{"formula": "nitrogen incorporated in place of oxygen in the amorphous InGaZnO4 network", "case": "fourfold oxygen site, bonds of 1.92, 1.95 and 2.22 Å to Zn and 2.09 Å to In before defect formation", "xc": "HSE06 (relaxed in HSE06)", "remark": "a learned potential made the glass; not checked against measurements, and a related check on crystals missed; one site in one model", "ΔE for filling V_O with ½N2 (q = 0 → -1, EF = E_CBM, negative if favorable) [eV]": 0.82, "ΔE for filling V_O with ½N2 (q = +2 → -1, EF = E_CBM, negative if favorable) [eV]": 0.39}